Fe2Ni3Au (P4/mmm, no. 123)
functional: DFT (PBEsol)
S-wave velocity of the polycrystalline material: 2.629 km/s
elastic-constant Debye temperature T_D: 384.7 K

BaSrFeTaO6 (F-43m, no. 216)
functional: PBE0
remark: not the ground state
S-wave velocity of the polycrystalline material: 3.697 km/s
elastic-constant Debye temperature T_D: 521.7 K

CsRbTlInO4 (P2/m, no. 10)
functional: DFT (PBEsol)
S-wave velocity of the polycrystalline material: 2.228 km/s
elastic-constant Debye temperature T_D: 290.6 K

YTaN2O (Ima2, no. 46)
functional: DFT (r2SCAN)
S-wave velocity of the polycrystalline material: 3.516 km/s
elastic-constant Debye temperature T_D: 505.1 K